Computed values

| compound | space group | theory | result |
|---|---|---|---|
| trigonal I1 Ni1 O6 Rh1 | P-31c, No. 163 | HSE06 | calculated Eg^dir 3.02 eV; bandgap calculated with spin–orbit coupling (SOC) 2.62 eV |
| tetragonal Cs3 F7 Si1 | P4/mbm, No. 127 | HSE06 | calculated Eg^dir 7.89 eV; bandgap calculated with spin–orbit coupling (SOC) 7.88 eV |
| Ce2I3Cl3 | P-6 | HSE06 | calculated Eg^dir 3.67 eV |
| rhombohedral Cl1 H1 Ni1 O1 | R3m, No. 160 | HSE06 | calculated Eg^dir 4.81 eV |